Cr2Ga2C (space group P63/mmc), double counting: fixed, bands: r2scan, kelvin: 600 / r2SCAN+DMFT at 600 K with a fixed double counting / smaller of the magnetic-ion shares of the valence and conduction band edge states in DMFT, taken as 0 when no gap exists or a wide band sets it: 0.00 %
Fe3Pd2Sb10 (space group P2_12_12) / r2SCAN+rVV10 / calculated VBM–CBM gap: 0.00 eV
Tl4In2Se5 (space group P31m), (10-10) surface / r2SCAN+rVV10 / specific surface energy: 0.39 J m⁻²
SnSF2 (space group P3_121) / r2SCAN+rVV10 / ρ: 4.65 g/cc / decomposition energy ΔEd (compound minus competing phases): 179 meV atom⁻¹ / cohesive energy: 3.80 eV per atom
IrAsS3 (space group P2_1) / r2SCAN+rVV10 / ρ: 6.03 g/cc / decomposition energy ΔEd (compound minus competing phases): 38 meV atom⁻¹ / cohesive energy: 4.37 eV per atom
Pd2ZrO6 (space group P-31m), no spin / r2SCAN+U / formation energy from the elements: -1.59 eV per atom
MgGa2TiO6 (space group P63mc) / r²SCAN / formation energy from the elements: -2.67 eV per atom
Cs4CdSbAs (space group R3m) / r²SCAN / ρ: 3.81 g/cc / decomposition energy ΔEd (compound minus competing phases): 3 meV atom⁻¹ / cohesive energy: 1.88 eV per atom
SrLaCrTcO6 (space group P2_1) / HSE06 / volume per atom: 12.0 A^3/atom
EuTiCr3As5 (space group P3m1) / r²SCAN / ρ: 6.49 g/cc / decomposition energy ΔEd (compound minus competing phases): 20 meV atom⁻¹ / cohesive energy: 3.88 eV per atom / density of states at the Fermi level: 0.29 per eV per atom
anatase-type ZrO2 (space group I41/amd) / the RPA on the bulk modulus (on r2SCAN's orbitals) / RPA bulk modulus: 185 GPa; vs experiment: ZrO2 (ZrO2 type, 7-coordinated, P21/c): bulk modulus 210 GPa
Zn3Be2SiP2Se4 (space group Cm) / r²SCAN / calculated VBM–CBM gap: 2.04 eV
Ru2N2F3 (space group C2/c) / r2SCAN+rVV10 / magnetic moment: 0.00 μB/atom
TaW2Mn4B4 (space group I4/mmm) / r²SCAN / rigidity modulus: 164 GPa / Young's modulus E: 412 GPa
Zn3HfPN5 (space group Cmc2_1) / r2SCAN+rVV10 / ρ: 7.17 g/cc / decomposition energy ΔEd (compound minus competing phases): 27 meV atom⁻¹ / cohesive energy: 4.75 eV per atom
Nb7O17 (space group P-4m2) / r²SCAN / ρ: 4.64 g/cc / decomposition energy ΔEd (compound minus competing phases): 23 meV atom⁻¹ / cohesive energy: 6.75 eV per atom / density of states at the Fermi level: 0.16 per eV per atom